β-N4Si3, manganese incorporated on the silicon sublattice, charge +1, spin 1, about Cs symmetry, nucleus: Si with 4 N at 1.72 to 1.78 Å, 3.02 Å from the atom with the most spin
functional: HSE06
remark: the isotropic part lacks core polarization
²⁹Si A-tensor principal component of least magnitude: -7.40 MHz
²⁹Si A-tensor principal component of second-largest magnitude: -7.46 MHz
largest-magnitude principal component of A(²⁹Si): -10.4 MHz